{"formula": "tetragonal Y₂MgIn", "sg": "P4/mmm", "xc": "r2SCAN", "unscreened plasma energy of free electrons [eV]": 3.54, "least unscreened plasma energy over polarisations [eV]": 3.46, "lowest plasmon [eV]": 12.14, "plasmonic quality −ε1/ε2 at 633 nm": 0.10, "sunlight absorbed by an opaque piece [%]": 45, "daylight through a 10 nm film [%]": 24}
{"formula": "rhombohedral Cs₂KAu₃Bi₂", "sg": "R-3m", "xc": "r2SCAN+rVV10", "formation energy [eV per atom]": -0.4}
{"formula": "triclinic RbPuGe₂Cl₈", "sg": "P-1", "xc": "HSE06", "computed band gap [eV]": 3.3}
{"formula": "monoclinic K₂ThI₄Br₂", "sg": "C2/m", "xc": "r2SCAN+rVV10", "energy above hull [meV/atom]": 28, "cohesive energy [eV/atom]": 3.56, "density [g/cm³]": 4.33, "formation energy with spin-orbit coupling [eV/atom]": -1.668}